Simulation summary

La2Ni2GaAl (Pm) | r2SCAN | NN Ni–Al separation 2.56 Å | NN Ni–Ga separation 2.60 Å | NN La–Ni separation 2.91 Å
Ag2HfS3 (Cmce) | r2SCAN | elastic stiffness constant C$_{44}$ 11.6 GPa | elastic stiffness constant C$_{55}$ 17.4 GPa | elastic stiffness constant C$_{66}$ 30.3 GPa
KLiPtBr6 (P312) | r2SCAN+rVV10 shifted to the HSE06 gap | ordinary refractive index at 589 nm 2.25 | refractive index n in the crystallographic c direction at λ = 589 nm 2.13
Ti$_3$MoMn (Cmcm) | r2SCAN | magnitude of e²qQ/h at the Mn site 7.08 MHz | max. NQR freq. (Mn) 2.03 MHz
Cs$_2$AuH (Cmcm) | r2SCAN+rVV10 shifted to the HSE06 gap | refractive index n along [100] at λ = 589 nm 2.22 | refractive index along the b axis at 589 nm 2.60 | refractive index n in the crystallographic c direction at λ = 589 nm 2.56
NaLi$_2$CrCl$_6$ (C2/c) | r2SCAN+U | ΔE$_{hull}$ 32 meV atom⁻¹ | density ρ 2.28 g/cm^3
BiCdInCl6 (P-31c) | r2SCAN+rVV10 | enthalpy of formation -1.23 eV/atom
Ni5P2 (Ibam) | r2SCAN | hyperbolic bandwidth 0.00 eV | avg. Im ε$_{inter}$ for λ from 800 to 2500 nm 37